Ca3Rh2Bi4 (C2/m)
functional: r2SCAN+rVV10
formation enthalpy: -0.63 eV atom⁻¹

CuMn₃Cr₈S₁₆ (R3m)
functional: DFT-r2SCAN
formation enthalpy: -1.05 eV atom⁻¹

Y₆Sb₂AsTe₃ (C2/m)
functional: r2SCAN+rVV10
formation enthalpy: -1.60 eV atom⁻¹

TbCu₄Al₈ (I4/mmm)
functional: DFT-r2SCAN
formation enthalpy: -0.35 eV atom⁻¹

Cs3OsO5 (Cmcm)
functional: DFT-r2SCAN
formation enthalpy: -1.59 eV atom⁻¹

Au₆ZnBi (P4/mmm)
functional: DFT-r2SCAN
formation enthalpy: 0.02 eV atom⁻¹

ZnTiSiO₅ (Cc)
functional: DFT-r2SCAN
formation enthalpy: -2.75 eV atom⁻¹

SrCa2IrO5 (Immm)
functional: DFT-r2SCAN
formation enthalpy: -2.42 eV atom⁻¹

K₃AgMg₂Cl₉ (C2/m)
functional: r2SCAN+rVV10
formation enthalpy: -1.91 eV atom⁻¹

C10H12CoNO7P (P-1)
functional: r2SCAN+rVV10
formation enthalpy: -0.62 eV atom⁻¹

La₂Pt₃Zn₂ (Cmcm)
functional: DFT-r2SCAN
formation enthalpy: -1.02 eV atom⁻¹

SrNi₂Si (R3̄m)
functional: DFT-r2SCAN
formation enthalpy: -0.49 eV atom⁻¹

V2Pt3 (I4/mmm)
functional: DFT-r2SCAN
formation enthalpy: -0.61 eV atom⁻¹

NaLaGa₄S₈ (Fddd)
functional: DFT-r2SCAN
formation enthalpy: -1.25 eV atom⁻¹

K₃CePr₂Se₆ (C2/m)
functional: r2SCAN+rVV10
formation enthalpy: -2.03 eV atom⁻¹

BiInS2 (R3m)
functional: r2SCAN+rVV10
formation enthalpy: -0.40 eV atom⁻¹